Calculated properties

Q: What does rev-vdW-DF2//r2SCAN+rVV10 give for the reaction Hf(NMe2)4 → C8H23HfN4* + H* (by C-H scission; Hf(NMe2)4 = tetrakis(dimethylamido)hafnium) at a full inhibitor layer of diethyl disulfide (bound by Et2S2 → 2 C2H5S*; 2.7 per nm²), less one molecule per cell, on bare W(110) (1.48 nm² cell) (remark: not checked against measurements)?
A: The reaction energy (from the separated reactants to the adsorbed products) is -1.14 eV.

Q: What does HSE06-D3(BJ)//r2SCAN+rVV10 give for the reaction Ru(tmm)(CO)3 → Ru(tmm)(CO)2* + CO (Ru(tmm)(CO)3 = tricarbonyl(trimethylenemethane)ruthenium) at a full inhibitor layer of aniline (bound by aniline → C6H6N* + H*; 1.7 per nm²) on clean amorphous HfO2 (1.19 nm² cell) (remark: not checked against measurements; one patch of a glass that a learned potential made)?
A: The reaction energy (from the separated reactants to the adsorbed products) is 0.45 eV and the reaction energy (from the separated reactants to the separated products) is 0.50 eV.

Task: estimate the optB88-vdW//r2SCAN+rVV10 result for the reaction O-H* + Ru(EtCp)2 → O-Ru(EtCp)* + EtCpH (Ru(EtCp)2 = bis(ethylcyclopentadienyl)ruthenium) at a full inhibitor layer of butylphosphonic acid (bound by BuPO3H2 + OH* → PC4H10O3* + H2O; 3.4 per nm²), less one molecule per cell, on amorphous MoO3 with 4.1 OH/nm² (model of the native oxide on Mo) (1.46 nm² cell) (remark: not checked against measurements; one patch of a glass that a learned potential made; the reference layer relaxed to a lower form).
Answer: reaction energy (from the separated reactants to the separated products) 0.55 eV

Q: What does r2SCAN+rVV10 give for the reaction Mo(CO)2(NO)* + H2 → MoH(CO)2(NO)* + H* (with that H on an atom that held the fragment) on amorphous WO3 with 4.1 OH per nm² (a model of tungsten's native oxide), carrying the product of O-H* + Mo(MeCp)(CO)2(NO) → O-Mo(CO)2(NO)* + MeCpH (1.46 nm² cell) (remark: not checked against measurements; one patch of a glass that a learned potential made; the path was followed in a higher electronic state; the precursor's own reaction is doubtful)?
A: The reaction energy (from the separated reactants to the adsorbed products) is 0.98 eV.